Formula	Case	Functional	Remark	Equilibrium charge state with EF = E_VBM of Si0.5Ge0.5 [e]	Stable charge state at the CBM of Si0.5Ge0.5 [e]
a Ge vacancy near the interface of SiO2 on Si0.5Ge0.5(001) strained to Si	3.3 Å into the Si0.5Ge0.5 from interface 2, at a site bonded to 2 Ge + 2 Si	HISS	one site in one model; shallow levels aren't counted; a nearby site is lower; a lower state of another sort isn't counted	1	-1
missing germanium atom near the interface of pseudomorphic Si0.5Ge0.5 on Si(001)	7.7 Å into the Si0.5Ge0.5 from interface 1, at a site bonded to 3 Ge + 1 Si	TASK	one site in one model; shallow levels aren't counted; a nearby site is lower; a lower state of another sort isn't counted; the defect moves or rebonds away from this site	0.00	-2